Calculated properties

SiO2 on Si0.75Ge0.25(001) coherently strained to Si, Si dangling bond (backed by two Si and one Ge, a model of the Pb1 centre) near the interface, 1.0 Å into the Si0.75Ge0.25 from interface 1, total charge -1, reaction: Si-H → bare Si + H in a nearby bond by HISS (remark: one path at one site in one model; the products have a lower arrangement; the same calculation in HSE06 missed its lab check) => energy of the final state relative to the neutral passivated site alone and an electron at the conduction edge of Si0.75Ge0.25 2.79 eV